We ran r2SCAN meta-GGA on EuOF [No. 166] and found that its K/G is 2.11, its P-wave velocity VP is 5.35 km s⁻¹, its transverse sound velocity is 2.88 km s⁻¹, its mean acoustic wave velocity is 3.22 km s⁻¹, its Debye characteristic temperature is 397 K and its minimum phonon thermal conductivity is 1.1 W/(m·K). We ran r2SCAN meta-GGA on Ca2CuGa7 [P-4m2] and found that its real relative permittivity (n² − k²) at 633 nm is 4.1 and its imaginary dielectric function ε2(633 nm) is 28. When Zr3Co8Al [R3m] is calculated with r2SCAN meta-GGA, the electric field gradient Vzz at Al is -0.19 ×10²¹ V/m², the quadrupole asymmetry parameter for aluminum is 0.00, the magnitude of the Al quadrupole coupling constant is 0.680 MHz and the frequency of the uppermost Al NQR line is 0.204 MHz. When Ca₄PdPt [No. 15] is calculated with r2SCAN meta-GGA, the D(EF) with spin-orbit interaction is 0.41 per eV per atom.